First-principles data

crystal	space group	system	functional	remark	directionally averaged hole effective mass (harmonic mean) [m_0]
Mg2TiO4 (dimagnesium titanate)	Imma, no. 74	(010) biaxial strain, ε = -1.6%	DFT (r2SCAN)	doubtful	2.103